Compound	Symmetry	Case	Theory	Remark	Result
AlAgCoTi	#99	-	EAM (force field)	doubtful: it relaxed to a cell whose proportions differ from the given one's by over 8%; without LO-TO splitting	highest zone-center phonon 277 cm⁻¹
Pd3Sc2Mg	#123	V_Sc⁰ center, 24-atom cell	optB86b-vdW	-	density of states within about 0.4 eV of the Fermi level 0.560 states/eV per atom
AlRh5 (101)	#123	10.6 Å film	r2SCAN meta-GGA	-	mean distance to the nearest neighbour 2.556 Å; distance between the film's outermost nuclei 9.672 Å; shortest distance between two atoms 2.462 Å
PaCl4	I41/amd	(110) surface, 8.8 Å film	DFT (PBEsol)	-	mean distance to the nearest neighbour 2.614 Å; distance between the film's outermost nuclei 8.959 Å; shortest distance between two atoms 2.488 Å
In2Te5 (diindium pentatelluride)	#12	two-dimensional crystal, 2 layers	r2SCAN+D3(BJ)-ATM	-	electron affinity 3.99 eV
IrTa3Zr2 (10-10)	#194	14.3 Å film	r2SCAN meta-GGA	-	surface energy 2.52 J/m²
scheelite-type calcium molybdate (001)	-	5.7 Å film	DFT-LDA	-	ionization energy 7.66 eV
VO2	Cmcm	(100) surface, 8.4 Å film	HSEsol	-	largest spin moment on one atom 1.585 μB
Co3Si (110)	#63	14.2 Å film	DFT (PBEsol)	-	work function 4.42 eV
Cu3NbS3Se	R3m	neutral S vacancy, 32-atom cell, from the pure elements	DFT-LDA	doubtful: it includes the strain energy of another functional's geometry	formation energy 4.60 eV
AlYSi	#157	B_i⁰ center, 27-atom cell, from the pure elements	DFT (PBEsol)	-	formation energy 0.70 eV
Sr2BaO	#227	-	B1WC	doubtful	calculated widest gap near the Fermi level 0.264 eV; calculated gap between filled and empty levels 0.264 eV
PdMnTe4	-	slab model of the (010) surface, about 8 Å thick ({11-20} on the underlying hexagonal axes), with Cd for the outermost Mn	r2SCAN meta-GGA	doubtful	spin polarisation near the Fermi level 7.69 %
La5CS4 (110)	#87	19.3 Å film	optB88-vdW	-	density of states within about 0.2 eV of the Fermi level 0.406 states/eV per atom
Nb2Cu	I4/mcm	(101) surface, 9.5 Å film	DFT-LDA	doubtful: it includes the strain energy of another functional's geometry	surface energy 2.65 J/m²
TiSe (titanium monoselenide)	#187	(11-20) surface, 11.8 Å film	DFT (PBEsol)	-	surface energy 1.52 J/m²